Simulation summary

Bi2GeTe4 [R-3m], Bi 4f7/2 core level; DFT-HSE06; BE relative to the VBM: 156.16 eV
O3 Sc1 Y1 [Ibca, orthorhombic], O 1s XPS peak; DFT-HSE06; BE relative to the VBM: 526.12 eV
MgZn7Se8 [F-43m], Zn 2p core level, reference: zinc, in space group 194; DFT-r2SCAN; BE relative to the VBM: 1021.12 eV; XPS binding energy shift: -0.68 eV; core-level shift excluding final-state screening: -1.85 eV; screening contribution to the core-level shift: 1.17 eV
wurtzite-derived Mg2PN3, N 1s XPS peak; DFT-HSE06; BE relative to the VBM: 394.91 eV
BaCuScSe3 [Cmcm], Cu 2p core level, reference: copper, in space group 225; DFT-r2SCAN; BE relative to the VBM: 932.45 eV; XPS binding energy shift: -0.25 eV; core-level shift excluding final-state screening: -1.14 eV; screening contribution to the core-level shift: 0.89 eV
luzonite-type In0.75Ga0.25As [P-43m, cubic], As 3d XPS peak, reference: arsenic, in space group 166; DFT-r2SCAN; BE relative to the VBM: 40.20 eV; XPS binding energy shift: -1.50 eV; core-level shift excluding final-state screening: -1.66 eV; screening contribution to the core-level shift: 0.17 eV
HfZrO4 [Cmmm], Zr 3d core level, reference: zirconium, in space group 194; DFT-r2SCAN; BE relative to the VBM: 179.81 eV; XPS binding energy shift: 1.01 eV; core-level shift excluding final-state screening: -1.23 eV; screening contribution to the core-level shift: 2.24 eV
BaSr4O5 [C2/m], Ba 3d5/2 core level; DFT-HSE06; BE relative to the VBM: 772.91 eV
F6 Mn1 Ni1 [R-3, rhombohedral], F 1s XPS peak; DFT-HSE06; BE relative to the VBM: 680.35 eV
O3 Pd1 Se1 [P21/m, monoclinic], Pd 3d5/2 XPS peak; DFT-HSE06; BE relative to the VBM: 334.30 eV
LaTiNbO6 [C2], Nb 3d core level, reference: niobium, in space group 229; DFT-r2SCAN; BE relative to the VBM: 204.44 eV; XPS binding energy shift: 2.14 eV; core-level shift excluding final-state screening: 0.33 eV; screening contribution to the core-level shift: 1.81 eV
chalcopyrite CuGaS2, S 2p3/2 XPS peak; DFT-HSE06; BE relative to the VBM: 161.48 eV